Calculated properties

With GFN1-xTB (tight binding), we obtain for trigonal ordered In<sub>0.5</sub>Al<sub>0.5</sub>P<sub>0.5</sub>As<sub>0.5</sub> (P3m1, trigonal) a cell volume per atom of 24 Å^3/atom.
Calculations on orthorhombic ordered Ti<sub>0.5</sub>Zr<sub>0.5</sub>GeSi (F222, orthorhombic) with hybrid DFT (HSE06) yield a cell volume per atom of 16 Å^3/atom.